ordered ZnW₀.₅Mo₀.₅O₃ in P2₁/c by r2SCAN+U shifted to the HSE06 gap -> theoretical absorption threshold measured from the band-gap energy 0.51 eV, energy at which direct absorption first reaches 10 per micrometre 2.23 eV, coefficient of direct absorption for 589 nm light 5.2 per μm, maximum theoretical PV efficiency for a 0.5-micrometer-thick absorber (direct absorption only) 20.5 %
Sr2RuO5 in Pnma by r2SCAN shifted to the HSE06 gap -> theoretical absorption threshold measured from the band-gap energy 0.01 eV, energy at which direct absorption first reaches 10 per micrometre 1.64 eV, maximum theoretical PV efficiency for a 0.5-micrometer-thick absorber (direct absorption only) 31.2 %
Fe₄OF₇ in Cm by r2SCAN+U shifted to the HSE06 gap -> theoretical absorption threshold measured from the band-gap energy 0.41 eV, energy at which direct absorption first reaches 10 per micrometre 3.29 eV, coefficient of direct absorption for 589 nm light 0.00 per μm, maximum theoretical PV efficiency for a 0.5-micrometer-thick absorber (direct absorption only) 6.6 %
HgInGaSe₄ in I4̄ by r2SCAN+rVV10 shifted to the HSE06 gap -> theoretical absorption threshold measured from the band-gap energy 0.04 eV, energy at which direct absorption first reaches 10 per micrometre 2.86 eV, coefficient of direct absorption for 589 nm light 4.6 per μm, maximum theoretical PV efficiency for a 0.5-micrometer-thick absorber (direct absorption only) 27.5 %
SrLa₃Mn₃CrO₁₂ in R3 by r2SCAN+U shifted to the HSE06 gap -> theoretical absorption threshold measured from the band-gap energy 0.25 eV, energy at which direct absorption first reaches 10 per micrometre 1.29 eV, coefficient of direct absorption for 589 nm light 34 per μm, maximum theoretical PV efficiency for a 0.5-micrometer-thick absorber (direct absorption only) 23.9 %
BaCu2S2 in P-3m1 by r2SCAN shifted to the HSE06 gap -> theoretical absorption threshold measured from the band-gap energy 0.24 eV, energy at which direct absorption first reaches 10 per micrometre 2.63 eV, coefficient of direct absorption for 589 nm light 1.1 per μm, maximum theoretical PV efficiency for a 0.5-micrometer-thick absorber (direct absorption only) 18.6 %
AgNi(SO₄)₂ in C2/m by r2SCAN+U shifted to the HSE06 gap -> theoretical absorption threshold measured from the band-gap energy 0.19 eV, energy at which direct absorption first reaches 10 per micrometre 1.82 eV, coefficient of direct absorption for 589 nm light 19 per μm, maximum theoretical PV efficiency for a 0.5-micrometer-thick absorber (direct absorption only) 26.8 %
Zn₃PAt₃ in Pm by r2SCAN shifted to the HSE06 gap + SOC -> theoretical absorption threshold measured from the band-gap energy 0.20 eV, energy at which direct absorption first reaches 10 per micrometre 2.94 eV, coefficient of direct absorption for 589 nm light 4.0 per μm, maximum theoretical PV efficiency for a 0.5-micrometer-thick absorber (direct absorption only) 27.0 %
Cs₄Ta₂S₁₁ in Pca2₁ by r2SCAN+rVV10 shifted to the HSE06 gap -> theoretical absorption threshold measured from the band-gap energy 0.14 eV, energy at which direct absorption first reaches 10 per micrometre 3.30 eV, coefficient of direct absorption for 589 nm light 0.00 per μm, maximum theoretical PV efficiency for a 0.5-micrometer-thick absorber (direct absorption only) 7.3 %
KTlSnSe2 in C2/m by r2SCAN+rVV10 shifted to the HSE06 gap -> theoretical absorption threshold measured from the band-gap energy 0.24 eV, energy at which direct absorption first reaches 10 per micrometre 2.58 eV, coefficient of direct absorption for 589 nm light 4.9 per μm, maximum theoretical PV efficiency for a 0.5-micrometer-thick absorber (direct absorption only) 24.5 %
CsSrHgF₆ in Imma by r2SCAN shifted to the HSE06 gap -> theoretical absorption threshold measured from the band-gap energy 0.02 eV, energy at which direct absorption first reaches 10 per micrometre 2.27 eV, coefficient of direct absorption for 589 nm light 0.00 per μm, maximum theoretical PV efficiency for a 0.5-micrometer-thick absorber (direct absorption only) 14.3 %
Rb₂Ag₂HgCl₆ in R3̄m by r2SCAN+rVV10 shifted to the HSE06 gap -> theoretical absorption threshold measured from the band-gap energy 0.33 eV, energy at which direct absorption first reaches 10 per micrometre 3.93 eV, coefficient of direct absorption for 589 nm light 0.00 per μm, maximum theoretical PV efficiency for a 0.5-micrometer-thick absorber (direct absorption only) 9.4 %
Ca₆N₂Te₃ in I4/mmm by r2SCAN+rVV10 shifted to the HSE06 gap -> theoretical absorption threshold measured from the band-gap energy 0.16 eV, energy at which direct absorption first reaches 10 per micrometre 3.40 eV, coefficient of direct absorption for 589 nm light 0.076 per μm, maximum theoretical PV efficiency for a 0.5-micrometer-thick absorber (direct absorption only) 17.4 %
C₁₃H₆CrO₅ in P1̄ by r2SCAN+rVV10 shifted to the HSE06 gap -> theoretical absorption threshold measured from the band-gap energy 0.06 eV, energy at which direct absorption first reaches 10 per micrometre 2.16 eV, maximum theoretical PV efficiency for a 0.5-micrometer-thick absorber (direct absorption only) 13.9 %
MgMn₃TiO₈ in C2/m by r2SCAN+U shifted to the HSE06 gap -> theoretical absorption threshold measured from the band-gap energy 0.58 eV, energy at which direct absorption first reaches 10 per micrometre 3.90 eV, coefficient of direct absorption for 589 nm light 0.00 per μm, maximum theoretical PV efficiency for a 0.5-micrometer-thick absorber (direct absorption only) 5.6 %
Ba₅Ge₂Br₂ in Cmce by r2SCAN+rVV10 shifted to the HSE06 gap -> theoretical absorption threshold measured from the band-gap energy 0.07 eV, energy at which direct absorption first reaches 10 per micrometre 1.12 eV, coefficient of direct absorption for 589 nm light 37 per μm, maximum theoretical PV efficiency for a 0.5-micrometer-thick absorber (direct absorption only) 12.4 %
CrV₂MoO₆ in R3 by r2SCAN+U shifted to the HSE06 gap -> theoretical absorption threshold measured from the band-gap energy 0.16 eV, energy at which direct absorption first reaches 10 per micrometre 2.44 eV, coefficient of direct absorption for 589 nm light 0.00 per μm, maximum theoretical PV efficiency for a 0.5-micrometer-thick absorber (direct absorption only) 13.6 %
SrVO₃ in P4/mbm by r2SCAN+U shifted to the HSE06 gap -> theoretical absorption threshold measured from the band-gap energy 1.19 eV, energy at which direct absorption first reaches 10 per micrometre 2.73 eV, coefficient of direct absorption for 589 nm light 0.050 per μm, maximum theoretical PV efficiency for a 0.5-micrometer-thick absorber (direct absorption only) 6.0 %
C₄H₄ClCuN₂S in P1̄ by r2SCAN+rVV10 shifted to the HSE06 gap -> theoretical absorption threshold measured from the band-gap energy 0.00 eV, energy at which direct absorption first reaches 10 per micrometre 2.69 eV, coefficient of direct absorption for 589 nm light 0.00 per μm, maximum theoretical PV efficiency for a 0.5-micrometer-thick absorber (direct absorption only) 19.2 %
K₂Hg₃Ge₂S₈ in Aea2 by r2SCAN+rVV10 shifted to the HSE06 gap -> theoretical absorption threshold measured from the band-gap energy 0.93 eV, energy at which direct absorption first reaches 10 per micrometre 3.63 eV, coefficient of direct absorption for 589 nm light 0.00 per μm, maximum theoretical PV efficiency for a 0.5-micrometer-thick absorber (direct absorption only) 1.8 %
SrCoRhO₆ in P1 by r2SCAN+U shifted to the HSE06 gap -> theoretical absorption threshold measured from the band-gap energy 0.07 eV, energy at which direct absorption first reaches 10 per micrometre 1.68 eV, coefficient of direct absorption for 589 nm light 33 per μm, maximum theoretical PV efficiency for a 0.5-micrometer-thick absorber (direct absorption only) 29.3 %
Ba8As3PCl4 in R-3m by r2SCAN+rVV10 shifted to the HSE06 gap -> theoretical absorption threshold measured from the band-gap energy 0.02 eV, energy at which direct absorption first reaches 10 per micrometre 2.45 eV, coefficient of direct absorption for 589 nm light 7.9 per μm, maximum theoretical PV efficiency for a 0.5-micrometer-thick absorber (direct absorption only) 27.7 %
In₂TeSe₂ in C2/m by r2SCAN+rVV10 shifted to the HSE06 gap -> theoretical absorption threshold measured from the band-gap energy 0.27 eV, energy at which direct absorption first reaches 10 per micrometre 1.87 eV, coefficient of direct absorption for 589 nm light 14 per μm, maximum theoretical PV efficiency for a 0.5-micrometer-thick absorber (direct absorption only) 22.9 %
CeUBr₂Cl₄ in Pm by r2SCAN+U shifted to the HSE06 gap -> theoretical absorption threshold measured from the band-gap energy 0.00 eV, energy at which direct absorption first reaches 10 per micrometre 5.66 eV, coefficient of direct absorption for 589 nm light 0.00 per μm, maximum theoretical PV efficiency for a 0.5-micrometer-thick absorber (direct absorption only) 3.5 %